At the vdW-DF3-opt2 level, a neutral H interstitial in Zr2MoCu [Fm-3m] (32-atom cell) shows an average DOS within approximately ±0.4 eV of the Fermi level of 0.721 states/eV per atom.